Simulation summary

## wurtzite Al₀.₇₅Sc₀.₂₅N:Zr with 12.5% cation-site substitution and 4.17% of cation sites vacant for charge compensation, zero external stress, random alloy modelled by one Al₂₈Sc₁₂Zr₆N₄₈ SQS
DFT (LDA) results
remark: the same calculation in HSE06 missed its lab check
calculated energy gap (counting any defect levels): 2.4 eV

## Hf₀.₅Zr₀.₅O₂:Co (9.38 cat%) in the monoclinic P21/c phase with compensating V_O on 4.69% of sites, zero external stress, random alloy modelled by one Zr₁₅Hf₁₄Co₃O₆₁ SQS
DFT-HSE06 results
remark: not checked against measurements
calculated energy gap (counting any defect levels): 4.3 eV

## zinc-doped wurtzite BeO (41.7% of cation sites), zero external stress, random alloy modelled by one Be₂₈Zn₂₀O₄₈ SQS
DFT-r2SCAN results
remark: the same calculation in HSE06 missed its lab check
calculated energy gap (counting any defect levels): 3.6 eV

## wurtzite ZnO with Mg on 16.7% of the cation sites, (0001) film at -1% biaxial strain, one quasi-random Zn40Mg8O48 cell
DFT-PBEsol results
remark: the same calculation in HSE06 missed its lab check
calculated energy gap (counting any defect levels): 1.1 eV

## La- and Nb-codoped o-HfO₂ (Pca2₁), La at 6.25% and Nb at 6.25% of the cation sublattice, (001) film, equibiaxial strain 0%, one SQS realization, cell contents Hf₂₈La₂Nb₂O₆₄
DFT-r2SCAN results
remark: not checked against measurements
calculated energy gap (counting any defect levels): 3.5 eV

## Hf₀.₅Zr₀.₅O₂:Ba (Pca2₁, 9.38% cation-site substitution, 4.69% of O sites vacant for charge balance), zero external stress, random alloy modelled by one Zr₁₅Hf₁₄Ba₃O₆₁ SQS
HSE06 on r2SCAN+rVV10 geometries results
remark: not checked against measurements; a more distorted form of the stress-free polar phase is lower
calculated energy gap (counting any defect levels): 5.1 eV

## 1L-NbOBr₂ in the NbOI₂-type phase, biaxial strain: -2%, starting geometry for relaxation: polar
HSE06 on r2SCAN+rVV10 geometries results
remark: not checked against measurements; it has no polar well
calculated energy gap: 1.8 eV

## Hf₀.₅Zr₀.₅O₂:Al (6.25 cat%) in the monoclinic P21/c phase with compensating V_O on 1.56% of sites, polar-phase (111) in-plane lattice, ε_∥ = +2%, this phase in its lowest-energy epitaxial orientation, single quasirandom Hf₁₅Zr₁₅Al₂O₆₃ supercell
HSE06 on r2SCAN+rVV10 geometries results
remark: not checked against measurements
calculated energy gap (counting any defect levels): 5.5 eV

## rutile-structured TiO₂ with 2 aluminum substituted for titanium and 1 missing oxygen atom per 8 formula units, lowest arrangement found, (101) film strained 50% of the way to the lattice of IrO2, space group P1
DD-PBE0 on r2SCAN+rVV10 geometries results
remark: not checked against measurements
calculated energy gap: 3.8 eV

## polar orthorhombic (Pca21) HfO2 with Ca on 3.12% of the cation sites, compensating vacancies on 1.56% of the O sites and uncompensated vacancies on 1.56% of the O sites, stress-free, one quasi-random Hf31CaO62 cell, lowest unconstrained path found for polarization reversal in 32 formula units
HSE06 on r2SCAN+rVV10 geometries results
calculated energy gap (at the transition state): 2.5 eV

## rutile-structured TiO₂ with 2 aluminum substituted for titanium and 1 missing oxygen atom per 8 formula units, most stable candidate in the search, +2% biaxially strained (101) layer with P1 symmetry
DD-PBE0 on r2SCAN+rVV10 geometries results
remark: not checked against measurements
calculated energy gap: 3.8 eV

## ZrO₂:Sr (3.12 cat%) in the monoclinic P21/c phase with compensating V_O on 1.56% of sites, polar-phase (111) in-plane lattice, ε_∥ = +2%, this phase in its lowest-energy epitaxial orientation, single quasirandom Zr₃₁SrO₆₃ supercell
DFT (LDA) results
remark: not checked against measurements
calculated energy gap (counting any defect levels): 3.5 eV

## Hf₀.₅Zr₀.₅O₂ (Pca2₁), film orientation (111), biaxial strain +1%, one Hf₁₆Zr₁₆O₆₄ SQS, switching path: uniform, via Pbcm, oxygen through the cation planes
HSE06 on r2SCAN+rVV10 geometries results
calculated energy gap (at the transition state): 5.6 eV

## layered hexagonal (held flat) GaN with Ca on 8.33% of the cation sites and Hf on 8.33% of the cation sites, stress-free, one quasi-random Ga40Ca4Hf4N48 cell
HSE06 on r2SCAN+rVV10 geometries results
remark: this method missed its lab check
calculated energy gap (counting any defect levels): 2.4 eV

## Hf₀.₅Zr₀.₅O₂:Ti (Pca2₁, Ti on 18.8% of cation sites), zero external stress, random alloy modelled by one Hf₁₃Zr₁₃Ti₆O₆₄ SQS
DFT-HSE06 results
remark: not checked against measurements
calculated energy gap (counting any defect levels): 4.7 eV

## gallium-doped wurtzite AlN (8.33% of cation sites), zero stress, one Al₄₄Ga₄N₄₈ SQS supercell, best unconstrained minimum-energy path found for switching 48 f.u.
HSE06 on r2SCAN+rVV10 geometries results
calculated energy gap (at the transition state): 4.9 eV

## anatase TiO2, (101) film at -0.5% biaxial strain, space group C2/m
HSE06 on r2SCAN+rVV10 geometries results
remark: not checked against measurements
calculated energy gap: 3.7 eV

## rutile-type TiO₂, (100) film clamped to the lattice of SnO2, space group Pnn2
r2SCAN+rVV10 results
remark: not checked against measurements
calculated energy gap: 2.5 eV

## ZB Al₀.₆₇Sc₀.₃₃N containing 8.33% magnesium and 8.33% hafnium (cation basis), zero external stress, random alloy modelled by one Al₂₄Sc₁₆Hf₄Mg₄N₄₈ SQS
r2SCAN+rVV10 results
remark: the same calculation in HSE06 missed its lab check
calculated energy gap (counting any defect levels): 2.5 eV

## wurtzite AlN with Sc on 8.33% of the cation sites, (0001) film at -1% biaxial strain, one quasi-random Al44Sc4N48 cell
HSE06 on r2SCAN+rVV10 geometries results
remark: this method missed its lab check
calculated energy gap (counting any defect levels): 5.7 eV

## ZrO₂:La (6.25 cat%) in the monoclinic P21/c phase with compensating V_O on 1.56% of sites, polar-phase (001) in-plane lattice, ε_∥ = 0%, this phase in its lowest-energy epitaxial orientation, single quasirandom Zr₃₀La₂O₆₃ supercell
HSE06 on r2SCAN+rVV10 geometries results
remark: not checked against measurements
calculated energy gap (counting any defect levels): 5.0 eV

## rutile TiO2 with 2 Zn for Ti and 2 O vacancies in 8 formula units, lowest arrangement found, stress-free, space group P1
DD-PBE0 on r2SCAN+rVV10 geometries results
remark: not checked against measurements; the rutile cell is probably only metastable
calculated energy gap: 4.1 eV

## tetragonal P42/nmc phase of HfO₂ in which aluminum replaces 12.5% of the cations, filling consecutive cation planes normal to the polar phase's b axis one at a time, and 3.12% of the oxygen atoms are removed for charge balance, fully relaxed Hf₂₈Al₄O₆₂ supercell
DFT-HSE06 results
remark: not checked against measurements; the tetragonal cell is distorted, and is tetragonal only on average
calculated energy gap (counting any defect levels): 5.9 eV

## polar orthorhombic (Pca21) ZrO2 with uncompensated vacancies on 1.56% of the O sites, (001) film at 0% biaxial strain, Zr32O63 cell
r2SCAN+rVV10 results
remark: not checked against measurements
calculated energy gap (counting any defect levels): 1.7 eV